Simulation summary

A sheet of ZrTeS4 (P2/m) (3 layers) was studied in r2SCAN+D3(BJ), where its cleaving energy equals 0.33 J/m².
Al substituting for Si in LaV2Si2C (P4/mmm) (1 in 8) was studied in PBEsol, where its DOS near EF (about ±0.4 eV) equals 0.634 states/eV per atom.
IrRhZnAl (P-43m, no. 215) was studied in HSE06, where its DOS near EF (about ±0.4 eV) equals 0.220 states/eV per atom.
Sc on the Te site (Sc_Te) in TeO2 (C2/c, no. 15) (1 in every 8 substituted) was studied in r2SCAN+rVV10, where its substitution energy E_sub equals -4.50 eV.
Within PBEsol, a (100)-oriented surface of Pt4Si (P4/nmm, no. 129) (thickness t = 5.9 Å) is found to have a work function φ of 5.39 eV.
A (100)-oriented surface of MnAu2Ag (I-4m2, no. 119) (thickness t = 6.0 Å) was studied in HSE06 (remark: doubtful: it includes the strain energy of another functional's geometry), where its surface energy equals 1.09 J/m².
Within HSE06, MgSc6Ir5 (Immm, no. 71) is found to have a calculated bandgap of 0.00 eV.
A (100)-oriented surface of BaMgAg (P4/nmm, no. 129) (thickness t = 7.0 Å) was studied in SevenNet-l3i5 (machine-learned potential), where its surface energy equals 0.34 J/m².
Within PBEsol, a (110)-oriented film of Sc2CuS (approximately 10 Å thick, indexed in the ordered unit cell, with Y on the outermost Sc sites) is found to have a calculated bandgap of 0.00 eV.
Within HSE06, a (001)-oriented surface of CaCoF4 (I4_1/a, no. 88) (thickness t = 10.9 Å) is found to have a largest on-site spin moment of 2.680 Bohr magnetons.
A neutral Ti vacancy (8-fold site) in Ti7Nb3Ga3Sb3 (P-62m) (32-atom cell) was studied in r²SCAN, where its DOS near EF (about ±0.4 eV) equals 0.825 states/eV per atom.
The (110) surface of CrIrAl2 (Fm-3m) (6.4 Å film) was studied in PBEsol, where its work function φ equals 4.85 eV.
BaMgO2 (Pnma) was studied in r²SCAN, where its formation energy per atom equals -2.79 eV per atom.
Within r²SCAN, TiCo2Ga3 (Cmcm) (remark: doubtful: the average over energy may be far from the value at the Fermi level itself, and can even change the other way) is found to have a DOS near EF (about ±0.4 eV) of 0.687 states/eV per atom.
Within r²SCAN, Si on the Al site (Si_Al) (site 4 of 4) in Al3P2As (P-4m2, no. 115) (1 in every 24 substituted) is found to have a substitution energy E_sub of 2.09 eV.
Within r²SCAN, ScInGaN3 (P3m1) is found to have an a-axis lattice constant of 3.414 Å and a cell parameter along the c axis of 16.38 Å.